First-principles data

a shorted capacitor of polar (Pca21) Hf0.5Zr0.5O2 (001) between Mo(110) electrodes, 8 cation planes thick, ordered alloy, bcc Mo strained to fit the film, abrupt single-domain model, polarization counted from cubic fluorite, with Pt in place of the metal of the electrode's first plane at its top interface, polarized toward the top interface, at the interface that the polarization points toward by r²SCAN+rVV10 (remark: not checked against measurements; an electrode reconstructed; the film reconstructed here) → number of contacts from film Zr to electrode Pt, normalized by interface area 11.4 per nm², minimum Zr(film)–Pt(electrode) interatomic distance d_min 2.78 angstrom, average Zr(film)–Pt(electrode) contact distance 3.09 angstrom